compound	symmetry	method	result
CuAgIn	Ima2	r2SCAN meta-GGA	ΔE_f 0.01 eV atom⁻¹
Fr3MoF8	I-42m	r2SCAN+U	calculated direct band gap 3.28 eV; calculated band gap with SOC 3.09 eV